First-principles data

r2SCAN+rVV10 gives BaNbAs [P4/nmm] an exfoliation energy of 45.7 meV/Å², an E_exf of 124 meV atom⁻¹, a single-layer electronic density of states at the Fermi energy of 0.49 per eV per atom, a work function of the layer of 3.09 eV and a net magnetisation M of the isolated layer of 0.46 μB per formula unit.
r2SCAN+rVV10 predicts that Co2NbTe3 [P21/m] has an exfoliation energy of 23.5 meV/Å², an E_exf of 78 meV atom⁻¹, a single-layer electronic density of states at the Fermi energy of 0.29 per eV per atom, a VB–CB overlap (monolayer) of 0.61 eV and a work function of the layer of 4.51 eV.
r2SCAN+U+rVV10 gives Fe3Sb2O4Br4 [Cmce] an exfoliation energy of 16.5 meV/Å², an E_exf of 58 meV atom⁻¹ and an ionization potential (IP) of the isolated layer of 6.24 eV.
r2SCAN+rVV10 gives C8H6N3NaO2 [C2/c] an exfoliation energy of 12.3 meV/Å², an E_exf of 8 meV atom⁻¹, an ionization potential (IP) of the isolated layer of 5.24 eV and a 1L electron affinity of 1.98 eV.
r2SCAN+rVV10 gives GdHIBr [P63mc] an exfoliation energy of 14.3 meV/Å², an E_exf of 48 meV atom⁻¹ and an electrostatic potential step across the monolayer of 0.18 eV.
r2SCAN+rVV10 predicts that CdC10N2H8I2 [Cmmm] has an exfoliation energy of 15.4 meV/Å², an E_exf of 33 meV atom⁻¹ and an ionization potential (IP) of the isolated layer of 5.05 eV.
r2SCAN+rVV10 predicts that AgAsSe3F6 [C2/m] has an exfoliation energy of 25.2 meV/Å², an E_exf of 55 meV atom⁻¹, an ionization potential (IP) of the isolated layer of 7.28 eV and a 1L electron affinity of 5.45 eV.
r2SCAN+rVV10 gives BiIBr4 [C2/c] an exfoliation energy of 8.1 meV/Å², an E_exf of 31 meV atom⁻¹, an exfoliation energy relative to a lower-energy bulk stacking of 10.7 meV/Å² and an ionization potential (IP) of the isolated layer of 6.90 eV.
r2SCAN+rVV10 gives Y2FeB [R3m] an exfoliation energy of 104.0 meV/Å², an E_exf of 299 meV atom⁻¹, a single-layer electronic density of states at the Fermi energy of 0.30 per eV per atom, a work function of the layer of 3.59 eV and a net magnetisation M of the isolated layer of 0.55 μB per formula unit.
r2SCAN+rVV10 gives Cu3Zn(OH)6Cl2 [P-3m1] an exfoliation energy of 43.4 meV/Å², an E_exf of 81 meV atom⁻¹, an ionization potential (IP) of the isolated layer of 5.50 eV and a 1L electron affinity of 4.55 eV.
r2SCAN+rVV10 gives C26H38CuN4O8 [P1] an exfoliation energy of 19.0 meV/Å², an E_exf of 26 meV atom⁻¹, an electrostatic potential step across the monolayer of 2.26 eV and a net magnetisation M of the isolated layer of 1 μB per formula unit.
r2SCAN+rVV10 gives Ba6Pd2Ge [Fmmm] an exfoliation energy of 44.1 meV/Å², an E_exf of 231 meV atom⁻¹, a single-layer electronic density of states at the Fermi energy of 0.59 per eV per atom, a work function of the layer of 2.82 eV and a net magnetisation M of the isolated layer of 2.69 μB per formula unit.
r2SCAN+rVV10 gives Mg2CdCl6 [C2/m] an exfoliation energy of 11.4 meV/Å², an E_exf of 45 meV atom⁻¹, an ionization potential (IP) of the isolated layer of 8.30 eV and a 1L electron affinity of 3.08 eV.
r2SCAN+U+rVV10 predicts that FeScO2Br2 [Pmm2] has an exfoliation energy of 14.9 meV/Å², an E_exf of 34 meV atom⁻¹, an electrostatic potential step across the monolayer of 0.34 eV, an out-of-plane distance between a layer's outermost nuclei of 5.64 Å and a monolayer strain on release from the crystal of 0.0 %.
r2SCAN+rVV10 gives Sr2PtAl [R3m] an exfoliation energy of 43.4 meV/Å², an E_exf of 176 meV atom⁻¹, a single-layer electronic density of states at the Fermi energy of 1.07 per eV per atom, a work function of the layer of 2.73 eV and an out-of-plane distance between a layer's outermost nuclei of 4.01 Å.
r2SCAN+rVV10 predicts that Rb(H2)(SeH) [Pmc21] (remark: The exfoliation energy lies outside the usual range, so it may be wrong) has an exfoliation energy of 3.9 meV/Å², an E_exf of 10 meV atom⁻¹, an exfoliation energy of the unrelaxed monolayer of 4.8 meV/Å², an exfoliation energy relative to a lower-energy bulk stacking of 8.5 meV/Å² and an ionization potential (IP) of the isolated layer of 4.45 eV.